Computed values

Within PET-MAD-S 1.6 (machine-learned potential), Ag3BiIn4 (Pm) is found to have a volume per atom of 23.8 A^3/atom.

Within PBE, a neutral oxygen interstitial defect in NaCl-type tin monoselenide (32-atom host supercell, Sn-rich regime) (remark: doubtful) is found to have a formation energy of -0.62 eV.

Within PBEsol, the (110) surface of B2 KCl (Pm-3m) (13.2 Å film) is found to have a surface energy per unit area of 0.21 J/m^2. As measured, KCl (Fm-3m) has a mean surface energy of 0.11 J/m² (298 K).

Within LDA, the (001) surface plane of low cristobalite (silica) (8.9 Å thick film) is found to have a calculated band gap Eg of 3.52 eV. In the lab, bulk SiO2 (amorphous, fused silica) shows a band gap of 9.0 eV (298 K).

Hf3TiO8 (I-42m) was studied in PET-MAD-S 1.6 (machine-learned potential), where its volume per atom equals 10.9 A^3/atom.

A neutral missing indium atom (site 2 of 5) in As4In5P (Cm) (30-atom supercell) was studied in r2SCAN (remark: doubtful: the moment doesn't fit the electron count, so bands are partly filled on this k-mesh), where its total magnetic moment per cell equals 1.222 Bohr magnetons and its max. atomic spin moment ms equals 0.175 Bohr magnetons.

Within PBE, Co2Pt3Rh (P4/mmm) is found to have a density of states within about 0.2 eV of the Fermi energy of 1.339 states/eV per atom, a spin polarisation near the Fermi level of -17.47 % and a max. atomic spin moment ms of 1.977 Bohr magnetons.

A neutral missing iodine atom in Ba2I2O (Ibam) (30-atom supercell) was studied in LDA (remark: doubtful: the moment doesn't fit the electron count, so bands are partly filled on this k-mesh), where its total magnetic moment per cell equals 0.755 Bohr magnetons and its max. atomic spin moment ms equals 0.009 Bohr magnetons.